the dissociation of adsorbed SiF₃CH₃ into adsorbed CH₃ and SiF₃ on the Si-terminated Mo₃Si(110) surface was studied in r2SCAN+rVV10//rev-vdW-DF2 (remark: the same calculation in rev-vdW-DF2 missed its lab check; DFT didn't follow the whole path), where its activation energy from the adsorbed reactant equals 1.07 eV and its E_TS − E(gas-phase reactant) equals 0.69 eV. dissociation of adsorbed C₂H₄ into adsorbed CH₂CH and an adsorbed H atom on Si-terminated PtSi(011) (axes b < a < c) was studied in RPBE//rev-vdW-DF2, where its activation energy from the adsorbed reactant equals 1.81 eV and its E_TS − E(gas-phase reactant) equals 0.49 eV. *SiCl₃OH → *SiCl₃ + *OH on the Si-terminated (112) facet of tetragonal-phase MoSi₂ was studied in RPBE//rev-vdW-DF2 (remark: the reactant is unbound in this method, so this means little), where its activation energy from the adsorbed reactant equals 1.06 eV. Within rev-vdW-DF2, the reaction Mo((CH3)3CNH)N* → Mo((CH3)3CN)N* + H* on Mo/N-terminated β-Mo2N(001) (remark: this method missed its lab check) is found to have an activation energy from the adsorbed reactant of 1.03 eV. the reaction ScBr* → Sc* + Br* on Al/Sc-terminated Al3Sc(111) precovered with 12.1 N per nm² (1.16 nm² cell) was studied in r2SCAN+rVV10//rev-vdW-DF2 (remark: the same calculation in rev-vdW-DF2 missed its lab check on clean surfaces' barriers; the surface itself rearranges; the layer rearranges into a higher form than its reference, and a lower one may exist; the layer has a lower arrangement that the search missed; the barrier may be too high, as the path starts above the reactants' lowest state; the saddle has no imaginary mode on a rigid slab; may include a further rebuilding of the surface), where its activation energy from the adsorbed reactant equals 0.88 eV. Within RPBE//rev-vdW-DF2, the reaction CHCHCCHCH* → CHCHC* + C2H2* on Ni-terminated δ-Ni2Si(100) (axes b < a < c) is found to have an activation energy from the adsorbed reactant of 1.55 eV. the surface reaction CCHC(O)CHCC_ads → CCHC(O)CHC_ads + C_ads over Rh(211) was studied in RPBE//rev-vdW-DF2, where its activation energy from the adsorbed reactant equals 0.98 eV. the reaction Ru(cod)(CO)2* → Ru(CO)2* + cod* on Ru(0001) (cod: 1,5-cyclooctadiene) was studied in optB88-vdW//rev-vdW-DF2 (remark: the same calculation in rev-vdW-DF2 missed its lab check; a much lower path may exist; DFT didn't follow the whole path; the saddle is mainly another motion than the bond's breaking), where its activation energy from the adsorbed reactant equals 1.85 eV. CH₃NHCH₂* → CH₃NHCH* + H* on Ir(111) was studied in r2SCAN+rVV10//rev-vdW-DF2 (remark: the same calculation in rev-vdW-DF2 missed its lab check), where its activation energy from the adsorbed reactant equals 0.39 eV. Within optB88-vdW//rev-vdW-DF2, the reaction Ti(N(CH3)2)3(Cp)* → Ti(cyclo[CCHCHCHCH])(N(CH3)2)3* + H* on Si-terminated C49-TiSi2(021) (axes a < c < b) (remark: the same calculation in rev-vdW-DF2 missed its lab check) is found to have an activation energy from the adsorbed reactant of 0.95 eV and an E_TS − E(gas-phase reactant) of -0.40 eV. the Ti(NH₂)F₂* fragmentation step giving TiF₂* + NH₂* on a TiN(100) slab with an N/Ti mixed termination was studied in rev-vdW-DF2 (remark: this method missed its lab check), where its activation energy from the adsorbed reactant equals 1.28 eV. MoO₂(CH₃)F* dissociation into MoO₂F* and CH₃* on Mo(110) was studied in rev-vdW-DF2 (remark: this method missed its lab check), where its activation energy from the adsorbed reactant equals 0.25 eV. Within rev-vdW-DF2, SiH₂Cl* → SiH₂* + Cl* on W(110) (remark: this method missed its lab check) is found to have an activation energy from the adsorbed reactant of 0.31 eV. Within rev-vdW-DF2, the dissociation of adsorbed RuO into adsorbed Ru and O on Al-terminated RuAl(100) (remark: this method missed its lab check; the program warned about an electronic state) is found to have an activation energy from the adsorbed reactant of 0.52 eV. Within rev-vdW-DF2, the reaction SiCl3N(CH3)2* → SiCl2N(CH3)2* + Cl* on Si-terminated ZrSi2(021) (axes c < a < b) (remark: this method missed its lab check) is found to have an activation energy from the adsorbed reactant of 0.44 eV and an E_TS − E(gas-phase reactant) of -0.24 eV. Within r2SCAN+rVV10//rev-vdW-DF2, the reaction Ni(CH3CH(CH3)NC(CH2)NCH(CH3)CH3)(iPr-amd)* → Ni(iPr-amd)* + CH3CH(CH3)NC(CH2)NCH(CH3)CH3* on Ni/Si-terminated NiSi(111) (iPr-amd: N,N'-diisopropylacetamidinate) (remark: the same calculation in rev-vdW-DF2 missed its lab check; the barrier may be far too high, as the path may not begin at the reactant's lowest pose) is found to have an activation energy from the adsorbed reactant of 0.80 eV.